First-principles data

r2SCAN+rVV10 run on (111)-oriented diamond with hydrogen termination (one H per topmost C), band of the umbrella of CH3 bonded to Si (mixed with the bend of CH bonded to three C; 2 modes per cell) at the reacting site after the step C-H* + SiMe3(NMe2) → C-SiMe3* + HNMe2, 0.9 nm² cell (remark: the product may have lower forms) finished: harmonic wave number of the lowest-energy mode in the band = 1261 cm-1, harmonic frequency ω of the band's highest-frequency mode = 1285 cm-1, ω_harm for an E-field along the surface normal = 1285 cm-1, harmonic wavenumber ν̃ probed by an in-plane electric field = 1261 cm-1
scalar-relativistic CCSD(T) run on free pair of neutral technetium and thallium atoms, lowest electronic state found, head-on collision, by centre-of-mass energy (remark: not checked against measurements) finished: closest-approach distance at 300 eV = 0.989 Å